CsLaTi<sub>2</sub>O<sub>6</sub> (space group P4/mmm), element: O, temperature: 1200, vacancies: 0 by PET-MAD corrected by r²SCAN, by classical dynamics → log10 of O's tracer diffusion coefficient (or its upper limit) at 1200 K in the perfect crystal, in dynamics under a potential corrected by DFT -6.23 cm²/s, log10 of O's ionic conductivity (or its upper limit) at 1200 K in the perfect crystal, in dynamics under a potential corrected by DFT -0.63 S/cm, activation energy of O's diffusion in the perfect crystal, in dynamics under a potential corrected by DFT 0.58 eV